When Ni3C (space group R-3c) is calculated with vdW-DF-C09, the average DOS within approximately ±0.4 eV of the Fermi level is 0.629 states/eV per atom.
When the Ge_Sn defect in tetragonal AuInSn (space group P4_2/mmc) (x_Ge = 12.5%) is calculated with GGA-PBEsol, the average DOS within approximately ±0.4 eV of the Fermi level is 0.359 states/eV per atom.
When the Zn_Co defect (site 1 of 7) in trigonal Co7FePd4 (space group P3m1) (x_Zn = 14.3%) is calculated with HSEsol, the average DOS within approximately ±0.4 eV of the Fermi level is 0.353 states/eV per atom, the spin polarization P close to the Fermi level is -34.28 %, the M_tot per cell is 16.47 μ_B and the highest spin moment of any atom is 3.290 μ_B.
When Zn substituting for Au (5-fold site) in Sr2Au3Ga4Bi (space group C222) (1 in 9) is calculated with HSE, the average DOS within approximately ±0.4 eV of the Fermi level is 0.308 states/eV per atom.
We ran GGA-PBEsol on monoclinic Ca3Ge4Mg4 (space group C2/m) and found that its average DOS within approximately ±0.4 eV of the Fermi level is 0.182 states/eV per atom.
When the Ca_Zr defect in 1T-zirconium(IV) telluride (space group P-3m1) (1-in-9 replacement) is calculated with HSE (remark: doubtful), the average DOS within approximately ±0.4 eV of the Fermi level is 0.212 states/eV per atom.
We ran r2SCAN-L on the Ga_B defect in tetragonal Ni2B (dinickel boride) (space group I4/mcm) (1-in-8 replacement) and found that its average DOS within approximately ±0.4 eV of the Fermi level is 0.694 states/eV per atom.
We ran HISS on Ca2PdCuP2 (space group P-6m2) (remark: doubtful) and found that its average DOS within approximately ±0.4 eV of the Fermi level is 0.164 states/eV per atom.